{"formula": "GaP(110) [F-43m]/Si3Ge(112) [P-4m2] [diamond structure (110)] interface", "xc": "r2SCAN+rVV10 with dielectric-dependent hybrid r2SCAN band edges", "remark": "not checked against measurements", "Ev(GaP) - Ev(Si3Ge) [eV]": -0.71, "Ec(GaP) - Ec(Si3Ge) [eV]": 0.79}
{"formula": "junction between GaAs and InGaP (In fraction 0.375), (110) orientation, at the in-plane lattice constant of GaAs", "xc": "HSE06 + spin-orbit coupling", "Ec(In0.375Ga0.625P) - Ec(GaAs) [eV]": 0.194, "Ev(GaAs) - Ev(In0.375Ga0.625P) [eV]": 0.436, "calculated band gap Eg of GaAs [eV]": 1.304, "calculated band gap Eg of In0.375Ga0.625P [eV]": 1.935}